First-principles data

## Ce₃Si₆N₁₁ (space group P4bm)
r²SCAN results
energy above hull: 0.0 meV/atom
cohesive energy: 6.13 eV/atom
density: 4.95 g/cm³